According to transition-state theory on HSE06-D3(BJ)//r2SCAN+rVV10, the reaction O-H* + MoCl5 → O-MoCl4* + HCl at a full inhibitor layer of methanesulfonic acid (bound by MeSO3H + OH* → CH3SO3* + H2O; 3.4 per nm²), less one molecule per cell, on a-SiO₂ with a surface OH coverage of 4.1 per nm² (lateral cell area 1.45 nm², under 10 Pa of gas) (remark: not checked against measurements; an unconfirmed saddle; one patch of a glass that a learned potential made; the separated products may be too high; the slab has a lower form; with estimated vibrations) has a log10 of the net rate per site in s⁻¹, ignoring competing reactions (250 °C) of -9.1, a log10 of the net rate per site in s⁻¹, ignoring competing reactions (400 °C) of -7.4 and a log10 of the net rate per site in s⁻¹, ignoring competing reactions (550 °C) of -6.2.
At the transition-state theory on rev-vdW-DF2//r2SCAN+rVV10 level, the reaction H2 → H* + H* (on the surface's metal atoms) on Ru(0001) with a (2×2) overlayer of 0.25 ML O in hcp hollow sites (lateral cell area 1.01 nm², under 10 Pa of gas) (remark: r2SCAN+rVV10 missed its lab check on barriers; assumes that the H is carried off) shows a log10 of the net rate per site in s⁻¹, ignoring competing reactions (150 °C) of 5.3, a log10 of the net rate per site in s⁻¹, ignoring competing reactions (250 °C) of 5.2, a log10 of the net rate per site in s⁻¹, ignoring competing reactions (350 °C) of 5.2 and a log10 of the net rate per site in s⁻¹, ignoring competing reactions (450 °C) of 5.1.
According to transition-state theory on HSE06-D3(BJ)//r2SCAN+rVV10, the reaction [C4H4N]* + MoCl5 → Cl* + [C4H4N]MoCl4 at a full inhibitor layer of pyrrole (bound by pyrrole + OH* → C4H4N* + H2O; 2.7 per nm²), less one molecule per cell, on a-Al₂O₃ with a surface OH coverage of 7.2 per nm² (lateral cell area 1.11 nm², under 10 Pa of gas) (remark: not checked against measurements; from a constrained structure, not a true saddle; in the adsorbed product the ligand only bridges to the surface; its electronic state is in doubt; one patch of a glass that a learned potential made; the slab has a lower form; with estimated vibrations) has a log10 of the net rate per site in s⁻¹, ignoring competing reactions (250 °C) of 3.3, a log10 of the net rate per site in s⁻¹, ignoring competing reactions (400 °C) of 4.1 and a log10 of the net rate per site in s⁻¹, ignoring competing reactions (550 °C) of 4.0.
According to transition-state theory on ωB97M-V//r2SCAN+rVV10, the reaction NH2* + tBuCOOH → O2CtBu* + NH3 (tBuCOOH = pivalic acid) on amorphous Si3N4 with 4.3 NH2 and 4.3 NH per nm² (1.16 nm² cell, gas at 10 Pa) (remark: r2SCAN+rVV10 missed its lab check on sticking probabilities; its edge-sharing tetrahedra may be unusually reactive; one patch of a glass that a learned potential made; the slab has a lower form) has a log10 of the net rate per site in s⁻¹, ignoring competing reactions (150 °C) of 1.7, a log10 of the net rate per site in s⁻¹, ignoring competing reactions (250 °C) of 1.3, a log10 of the net rate per site in s⁻¹, ignoring competing reactions (350 °C) of 1.0 and a log10 of the net rate per site in s⁻¹, ignoring competing reactions (450 °C) of 0.8.
At the transition-state theory on r2SCAN+rVV10 level, the reaction MoCl5 → MoCl4* + Cl* at a full inhibitor layer of butanethiol (bound by BuSH → C4H9S* + H*; 0.8 per nm²) on bare amorphous HfO2 (1.19 nm² cell, gas at 10 Pa) (remark: not checked against measurements; from a constrained structure, not a true saddle; its electronic state is in doubt; one patch of a glass that a learned potential made; the product can fall back, so it assumes a further step that takes 1 s; with estimated vibrations) shows a log10 of the net rate per site in s⁻¹, ignoring competing reactions (250 °C) of 3.1, a log10 of the net rate per site in s⁻¹, ignoring competing reactions (400 °C) of 2.4 and a log10 of the net rate per site in s⁻¹, ignoring competing reactions (550 °C) of 2.0.